First-principles data

formula & symmetry & system & functional & surface energy [J/m2] \\
\hline
Sr2PtInGaAs3 & P3m1 & (10-12) surface & r²SCAN & 0.78 \\
(10-11)-oriented MgRhIn surface & #189 & - & r²SCAN & 1.04 \\
(111)-oriented Fe5CoB2 surface & #38 & - & r²SCAN & 2.55 \\
(110)-oriented SrIrO4 surface & #8 & - & r²SCAN & 0.35 \\